r²SCAN+rVV10 gives one Ar atom in Si22C22O33H66 supercell representing low-k OSG (SiCOH) with one terminal methyl per Si (at the transition state in the bottleneck of one simulation cell, centered 1.81 Å from the nearest atom of the unperturbed glass, shortest contact Ar···H 2.67 Å) (remark: the glass is a bond-switching model; the top is approximate, as no saddle converged) an argon partial charge from Bader analysis of -0.01 e, a largest shift in position of a host atom of 1.76 Å and a glass strain energy of 0.31 eV.

ωB97M-V//ωB97X-D3(BJ) predicts that the gas-phase dissociative ionization e⁻ + GaMe(OEt) → Ga(OEt)⁺ + CH3 + 2 e⁻ (remark: not checked against measurements) has a minimum energy thermochemically required for the reaction at 0 K of 9.64 eV.

HSE06-D3(BJ)//r²SCAN+rVV10 predicts that the reaction O-H* + Hf(MeCp)2Me2 → O-Hf(MeCp)Me2* + MeCpH (Hf(MeCp)2Me2 = dimethylbis(methylcyclopentadienyl)hafnium) on β-Si3N4(0001) with 6.0 OH and 6.0 NH per nm² (1.50 nm² cell) (remark: r2SCAN+rVV10 missed its lab check on barriers; a lower path may exist; the slab has a lower form) has an activation barrier relative to the adsorbed state of 1.77 eV and a saddle-point energy relative to the isolated reactants of 0.92 eV.

r²SCAN-D4//ωB97X-D3(BJ) gives the gas-phase dissociation GaMeF → GaF + CH3 (remark: not checked against measurements) a D_0 of 0.75 eV.